Calculated properties

When a sheet of rhombohedral Bi1 Sb1 Sn1 Te4 (R3m, no. 160) (1 monolayer) is calculated with r2SCAN (remark: doubtful), the electron affinity (EA) is 4.2 eV.
We ran LDA on a sheet of 2H-GaS (4L) and found that its ionization potential (IP) is 5.7 eV. In experiments on GaS (P63/mmc), the ionisation energy is 6.5 eV.